Ge₂Sb₂S₅ (P3̄m1, No. 164); r2SCAN; net magnetic moment μ 0.00 μB per atom
Co₃Sr₄O₁₀ (P2₁/c, No. 14); r2SCAN (remark: the magnetic order is undecided); net magnetic moment μ 0.18 μB per atom
NiSr₂TeO₆ (P2₁/c, No. 14); r2SCAN+U; net magnetic moment μ 0.00 μB per atom
Cu₄KAsS₄ (P2₁, No. 4); r2SCAN; net magnetic moment μ 0.00 μB per atom
wurtzite GaP (P63mc); HSE06; net magnetic moment μ 0.00 μB per atom
tetragonal Ruddlesden-Popper Hf₂Sr₃O₇ (I4/mmm, No. 139); HSE06; net magnetic moment μ 0.00 μB per atom
AlHg₂AgSe₄ (I4̄2m, No. 121); r2SCAN+rVV10; net magnetic moment μ 0.00 μB per atom
Ba3ZnON2 (P4/mmm); r2SCAN+rVV10; net magnetic moment μ 0.00 μB per atom
Ba4CoNbO8 (Cmmm); r2SCAN; net magnetic moment μ 0.00 μB per atom
CsSbSe2 (P21/c); r2SCAN+rVV10; net magnetic moment μ 0.00 μB per atom
Pt₂KS₃ (P3̄m1, No. 164); r2SCAN+rVV10; net magnetic moment μ 0.00 μB per atom
Ni₁₂Y₂P₇ (P6̄, No. 174); r2SCAN; net magnetic moment μ 0.00 μB per atom
VGa₃₅N₃₆ (P3m1, No. 156); r2SCAN (remark: the magnetic order is undecided); net magnetic moment μ 0.03 μB per atom
W2NiB2 (Immm); r2SCAN; net magnetic moment μ 0.00 μB per atom
Bi₃Ca₂Sr₃ (P6₃/mcm, No. 193); r2SCAN+rVV10 (remark: the magnetic order is undecided); net magnetic moment μ 0.12 μB per atom
ZnAg₂SiSeS₃ (Cm, No. 8); r2SCAN; net magnetic moment μ 0.00 μB per atom
BiAlTeCl4 (I-4); r2SCAN; net magnetic moment μ 0.00 μB per atom
Ni₇MgS₁₆ (R3̄, No. 148); r2SCAN; net magnetic moment μ 0.08 μB per atom
Al₃Zr₂ (Fdd2, No. 43); r2SCAN; net magnetic moment μ 0.00 μB per atom
Ir₂Cd₂O₇ pyrochlore; r2SCAN+rVV10 (remark: the magnetic order is undecided); net magnetic moment μ 0.08 μB per atom
Cu2GeO3 (Cc); HSE06; net magnetic moment μ 0.00 μB per atom
Ga₃MgEu₂ (Cm, No. 8); HSE06 (remark: the magnetic order is undecided); net magnetic moment μ 0.00 μB per atom
Cu2HgSiSe4 (I-42m); r2SCAN+rVV10; net magnetic moment μ 0.00 μB per atom
Mn₃Pb₂O₈ (C2/m, No. 12); r2SCAN+U+rVV10; net magnetic moment μ 0.69 μB per atom